Calculated properties

Q: What does DFT (LDA) give for AgCuF3 [Pm-3m, no. 221]?
A: The formation energy is -1.54 eV per atom.

Q: What does TM give for Mn4CoIr7Al4 [P-43m, no. 215] (remark: doubtful: it includes the strain energy of another functional's geometry)?
A: The formation energy is -0.57 eV per atom.

Task: estimate the mBEEF result for HfPd6Al [Cmmm, no. 65] (atomic ordering with Cmmm symmetry) (remark: doubtful: it includes the strain energy of another functional's geometry).
Answer: formation energy -0.84 eV per atom

Task: estimate the TPSS result for La2SnBr2 [R-3m, no. 166] (remark: doubtful: it includes the strain energy of another functional's geometry).
Answer: formation energy -1.50 eV per atom